Simulation summary

Rh (metallic rhodium) in Fm-3m, substitutional Li dopant / DFT (PBEsol) (remark: this method missed its lab check) / principal value of the isotropic elastic dipole tensor, P (positive = expansive) -3.4 eV
Nb replacing Si in the Ru(0001) / a-SiO2 / Ru(0001) stack with 1.1 O atoms per nm² in excess, 2.5 Å from the electrode's outer plane at interface 1, at a site bonded to 4 O, 10.5×10¹³ per cm² / LAK (remark: one site in one model; not checked against measurements) / formation energy at the electrode's Fermi level (against bcc Nb and Si) -0.02 eV
B1 zirconium mononitride, migration of the O interstitial, path: the lowest for long-range travel / DFT (PBEsol) (remark: not checked against measurements) / activation barrier for hopping 2.44 eV / migration volume (positive if pressure raises the barrier) 3.1 Å3 / minimum ∂E_m/∂ε_biax over orientations, (001) plane, tensile strain positive -418 meV/% / dE_m/dε for in-plane biaxial strain, (001) plane (ε > 0 in tension, max. over orientations) 83 meV/% / min. dE_m/dε over orientations (uniaxial stress ∥ [100], tensile ε > 0) -175 meV/% / upper limit over orientations of the slope of hopping barrier versus tensile strain, uniaxial loading along [100] 244 meV/%
HfSi2 (hafnium disilicide) in Cmcm, Si self-interstitial, in an open site, not as a dumbbell, lowest such form found / RPBE + dilute-defect thermodynamics with r2SCAN vibrations (remark: not checked against measurements) / log₁₀ of the thermal-equilibrium defect concentration per lattice site at 400 °C at exact stoichiometry -22.6 / log10 of the equilibrium defect concentration per lattice site at 400 °C with 0.2 at.% excess Hf -25.2 / log10 of the equilibrium defect concentration per lattice site at 400 °C with 0.2 at.% excess Si -21.4
the gas-phase dissociation BMe(OMe)2⁺ → B(OMe)2⁺ + CH3 / ωB97M-V//ωB97X-D3(BJ) (remark: not checked against measurements) / D(0 K) 0.54 eV
single interstitial Al atom in a-Si2N2O, charge 0, mean over cells' lowest sites / r2SCAN meta-GGA (remark: a learned potential made the glass; charge or spin leaves the guest in some cells; the guest binds to a flaw of the glass in some cells) / Bader charge of Al 2.55 e / total magnetic moment 1 μB
CoSi2 in Fm-3m, interstitial Au / RPBE on r2SCAN geometries (remark: not checked against measurements; a lower, disordered structure isn't counted; it pushes an atom of Co off its site) / Au defect formation energy (reference: elemental bulk Au) 1.45 eV
reaction chain-C6* → CCCC* + C2* on Ni-terminated δ-Ni2Si(100) (axes b < a < c), chain-C6: a chain of bare carbon atoms / rev-vdW-DF2 / breaking C–C bond length in the transition state 2.06 Å / modulus of the imaginary harmonic frequency of the transition structure on a rigid slab 402 cm^-1 / q_ads(TS), net Bader charge -3.29 e / ZPE correction to E_a,fwd -0.04 eV
gas-phase dissociative electron attachment e⁻ + ZnMe(nPr) → ZnMe + nPr⁻ / CCSD(T)//ωB97X-D3(BJ) (remark: not checked against measurements) / E_th (thermochemical, 0 K) 3.09 eV
w-GaN:Sc with Sc at 25% of cation sites, (0001) film at -1% biaxial strain, one quasi-random Ga36Sc12N48 cell / r2SCAN+rVV10 (remark: not checked against measurements) / √(C_33^D/ρ) 7.52 km/s
a-In–Ga–Zn–O with cation ratio In:Ga:Zn = 4:2:3, O atom (bonded to 1 In, 1 Ga and 2 Zn; 3.59 Å from the defect) at interstitial H (charge -1; as H on metal; nearest metals In at 1.8 Å, In at 2.0 Å, Ga at 2.1 Å, In at 2.6 Å and In at 3.5 Å) / LAK on r2SCAN geometries (remark: such values missed their lab check; a learned potential made the glass; usually not the lowest form at this charge) / ¹⁷O quadrupolar coupling constant C_Q 2.64 MHz
splitting of the SiHF-Si bond by F⁻ at a (100)-type edge atom of a water-solvated ten-atom silicon cage with dangling bonds saturated by hydrogen, 3 further explicit waters, etchant at 1 mol/L, associative path / ωB97M-V/C-PCM//B3LYP-D4 (remark: this method missed its lab check) / relative Gibbs energy of the post-reaction complex (25 °C, separated reactants as zero) -87.5 kJ mol⁻¹
single Bi atom on free-standing graphene with a divacancy whose rim is decorated with one H on each of its 4 atoms / rev-vdW-DF2 on r2SCAN+rVV10 geometries (remark: the same calculation in r2SCAN+rVV10 missed its lab check) / binding energy at the most stable site, relative to the free atom (positive = bound) 0.25 eV / energy of the transition state for crossing the sheet, with the free atom as zero 3.35 eV / most favorable site energy, adatom on the perfect sheet as reference -0.07 eV / relative energy of the pass-through transition state (zero: adatom on pristine sheet) 3.54 eV
gas-phase dissociative ionization e⁻ + ZrCl2(OEt) → ZrCl2 + OEt⁺ (rearranged) + 2 e⁻ / CCSD(T)//ωB97X-D3(BJ) (remark: not checked against measurements) / E_th (thermochemical, 0 K) 11.74 eV
F2 adsorbed at the bare (100) facet of TiN, coverage 0.86 per nm², reacted: split into 2 × F (on Ti), 1 F-F bond opened / rev-vdW-DF2 / shortest adsorbate–surface F–Ti distance 1.81 Å
2H-tungsten diselenide in P63/mmc, Ag dopant on a W site, with the pure elements as reservoirs / r2SCAN+rVV10 with HSE06 band edges (remark: a lower state may be missing; not checked against measurements) / formation energy ΔE_f with the Fermi level at the center of the bandgap 5.31 eV / ground-state defect charge for E_F − E_V = E_g/2 -1 e
H-covered Si(001)-(2×1) with one P atom as the other half of the first atom's dimer, reaction H* + H* → H2(g) (recombinative desorption) at neighbouring atoms of two dimers in one row (Si-H and Si-H), no H on P, 2.36 nm² cell / RPBE//r2SCAN+rVV10 (remark: not checked against measurements) / ΔE to the non-interacting products (reaction energy) 2.10 eV / reaction energy to the adsorbed products, before desorption 2.12 eV / desorption energy of the gaseous product -0.02 eV
gas-phase reaction SiH3(OCH2CF3) → SiH3 + OCH2CF3 / a collision-limit estimate on CCSD(T)//PBE0-D3(BJ) (remark: not checked against measurements) / maximum possible log10 k∞ at 200 °C, k∞ in s⁻¹ -32.9 / maximum possible log10 k∞ at 300 °C, k∞ in s⁻¹ -23.9 / maximum possible log10 k∞ at 400 °C, k∞ in s⁻¹ -17.5
ZnEt2 adsorbed on bare θ-TaN(0001), ending in Ta, coverage 1.12 per nm², intact / rev-vdW-DF2 (remark: the surface is metastable, as it has a lower form; at best metastable, as a reacted form is lower in r2SCAN+rVV10) / shortest adsorbate–surface Zn–Ta distance 2.72 Å
TiF4 adsorbate on the Si/Ti-terminated Ti5Si3(0001) facet / RPBE//rev-vdW-DF2 (remark: the same calculation in rev-vdW-DF2 missed its lab check on binding energies; the program warned about an electronic state) / harmonic Gibbs free energy of adsorption at 10 Pa and 200 °C 0.19 eV / harmonic Gibbs free energy of adsorption at 10 Pa and 300 °C 0.45 eV / harmonic Gibbs free energy of adsorption at 10 Pa and 400 °C 0.70 eV
CaF2 in Fm-3m, As on Ca's site / DD-RSH-CAM (remark: a charge may not be stable) / emission linewidth at 300 K for hole capture by the 0 charge state 1.03 eV
CuAl2 in I4/mcm, Ta on Cu's site, rich limits set by the pure elements or spontaneous vacancies, ignoring other compounds / PBEsol on r2SCAN geometries (remark: not checked against measurements) / solution energy of Ta under Cu-rich conditions, relative to bulk Ta 2.01 eV / solution energy of Ta under Al-rich conditions, relative to bulk Ta 1.49 eV
amorphous Al2O3 with 7.2 OH per nm², reaction Hf(MeCp)2Me(OMe) → Hf(MeCp)2(OMe)* + Me* (Hf(MeCp)2Me(OMe) = methoxo(methyl)bis(methylcyclopentadienyl)hafnium), 2.22 nm² cell, gas at 10 Pa / transition-state theory on ωB97M-V//r2SCAN+rVV10 (remark: r2SCAN+rVV10 missed its lab check on sticking probabilities; includes a rearrangement of the surface; one patch of a glass that a learned potential made; the slab has a lower form; with estimated vibrations) / log k (base 10, k in s⁻¹) for the surface reaction from the adsorbed state at 250 °C 2.4
amorphous GaZnO_x (Ga/Zn = 5/1), O atom (bonded to 4 Ga; 3.10 Å from the defect) at interstitial H (charge +1; as a hydroxyl; nearest metals Ga at 2.3 Å, Ga at 2.4 Å, Zn at 2.4 Å, Ga at 2.7 Å and Ga at 2.8 Å) / r2SCAN meta-GGA (remark: not checked against measurements; a learned potential made the glass; without the cell's charged background, about 0.2 eV higher per unit of positive charge; with the core hole its sign may differ) / initial-state chemical shift of the O 1s binding energy from its mean in the defect-free film -0.13 eV / change in the atom's initial-state O 1s binding energy on introducing the defect -0.01 eV